## francium lithium mercury sulfide (FrLiHgS2) [I-4m2, #119]
DFT (PBEsol) results
elastic stiffness c13: 17.51 GPa
elastic stiffness c33: 41.77 GPa
elastic stiffness c44: 15.00 GPa
Poisson's ratio (Hill): 0.253